First-principles data

Sr2PCl in R-3m, No. 166 by HSE06@PBE -> calculated band-gap energy 2.21 eV